Simulation summary

Compound & Space group & Functional & Energy of mixing from Rb4Al5In and Rb4InGa5 in the Imm2 structure [meV/atom] \\
\hline
ordered Rb$_2$Al$_{0.5}$In$_{0.5}$Ga$_2$ & Imm2 & r²SCAN & -12.90 \\